Computed values

We ran RPBE//rev-vdW-DF2 on the O2* → 2O* step on Ru(10-15) precovered with N,N'-dimethylacetamidinate (Me-amd) at 2.4 per nm² (1.69 nm² cell, Me-amd: N,N'-dimethylacetamidinate) (remark: the clean surface's cell may differ in width) and found that its transition-state energy relative to that on the clean surface, both referenced to the gas phase is 1.45 eV.

We ran RPBE//rev-vdW-DF2 on the step Ir(acac)(CO)2* → Ir(CH3C(O)CC(CH3)O)(CO)2* + H* on the (111) surface of iridium precovered with 11.2 Al atoms per square nanometre (1.61 nm² cell, acac: acetylacetonate) (remark: the barrier may be far too high, as the path may not begin at the reactant's lowest pose; the surface itself rearranges; the search may have missed a lower arrangement of the layer; the barrier may be too low, as DFT didn't follow the whole path; it binds differently on the clean surface) and found that its transition-state energy relative to that on the clean surface, both referenced to the gas phase is -0.73 eV.

When the reaction Rh(hfac)(CO)2* → Rh(CF3C(O)CC(CF3)O)(CO)2* + H* on Rh(211) precovered with 5.6 CO per nm² (1.78 nm² cell, hfac: hexafluoroacetylacetonate) is calculated with r²SCAN+rVV10//rev-vdW-DF2 (remark: the same calculation in rev-vdW-DF2 missed its lab check on clean surfaces' barriers; the slab's lower magnetic state isn't used; it binds differently on the clean surface), the transition-state energy relative to that on the clean surface, both referenced to the gas phase is 1.11 eV.

When the reaction Mo(PhEt)2* → Mo(cyclo[C(CHCH3)CHCHCHCHCH])(PhEt)* + H* on Mo(110) precovered with 9.1 CO per nm² (1.75 nm² cell, PhEt: ethylbenzene) is calculated with optB88-vdW//rev-vdW-DF2 (remark: the same calculation in rev-vdW-DF2 missed its lab check on clean surfaces' barriers; it binds differently on the clean surface), the transition-state energy relative to that on the clean surface, both referenced to the gas phase is 0.34 eV.